Calculated properties

| Compound | Symmetry | Method | Remark | Formation energy [eV/atom] |
|---|---|---|---|---|
| AlB<sub>3</sub>N<sub>3</sub>P | P3m1, no. 156 | PET-OMAD-S+D3(BJ) (machine-learned potential) | doubtful: it relaxed to a cell whose proportions differ from the given one's by over 8% | -0.20 |
| WP | P-6m2 | PBEsol | - | -0.50 |
| Cu5NiSn2 | Pmm2 | PBE | - | -0.02 |
| AsTaSe<sub>4</sub> | Cmmm, no. 65 | PBE | - | -0.26 |
| La2InGaO6 | R3 | PBE | doubtful: it includes the strain energy of another functional's geometry | -2.43 |
| Pt<sub>5</sub>InSi | P4/mmm, no. 123 | PBEsol | - | -0.55 |
| ZnSnN2 | Ima2 | PET-MAD-S 1.6 (machine-learned potential) | - | 0.30 |
| Ba<sub>2</sub>AlTaO<sub>6</sub> (barium aluminum tantalate) | Fm-3m, no. 225 | PBE | - | -3.12 |
| LuNi<sub>5</sub> | P6/mmm, no. 191 | MACE-MPA-0 (machine-learned potential) | - | -0.35 |
| BaCaZr<sub>2</sub>O<sub>6</sub> | P4/mmm, no. 123 | LDA | - | -3.55 |
| Ti<sub>2</sub>PtPdSi<sub>2</sub> | Pmn2<sub>1</sub>, no. 31 | r2SCAN+rVV10 | doubtful: it includes the strain energy of another functional's geometry | -0.99 |
| AuAg<sub>3</sub>In<sub>2</sub> | P-6m2, no. 187 | WC | doubtful: it includes the strain energy of another functional's geometry | -0.09 |
| Bi<sub>2</sub>InN<sub>3</sub> | P-3m1, no. 164 | LDA | doubtful: it includes the strain energy of another functional's geometry | 0.39 |
| SnSi<sub>2</sub>O<sub>6</sub> | C222, no. 21 | SCAN | doubtful: it includes the strain energy of another functional's geometry | -2.50 |
| RhPtAl<sub>2</sub> | C2/m, no. 12 | PBE | doubtful: it includes the strain energy of another functional's geometry | -0.76 |
| LiLa<sub>2</sub>ZnIn<sub>2</sub> | P-6m2, no. 187 | WC | doubtful: it includes the strain energy of another functional's geometry | -0.35 |